zinc-blende BeSe (F$\bar{4}$3m), -3% equibiaxial strain in (111) | HSE06 | lattice constant a: 5.062 Å | density: 4.512 g/cm³ | mean distance to the nearest neighbour: 2.181 Å | shortest distance from Be to its first shell of neighbours: 2.181 Å | longest distance from Be to its first shell of neighbours: 2.224 Å | strain normal to the (111) plane: 1.176 %; vs expt.: unstrained BeSe (sphalerite, F-43m): a = 5.139 Å (298 K), density 4.315 g/cm³